LAK on r2SCAN geometries run on a-InGaZnO4, 96 O atoms, pristine, quenched model 8 (remark: such values missed their lab check; a learned potential made the glass) finished: average absolute nuclear quadrupole coupling constant C_Q of ¹⁷O across all sites = 3.38 MHz, mean absolute ¹⁷O quadrupolar coupling constant C_Q over the 48 sites coordinated by 3 metal atoms = 4.29 MHz, mean absolute ¹⁷O quadrupolar coupling constant C_Q over the 47 sites coordinated by 4 metal atoms = 2.41 MHz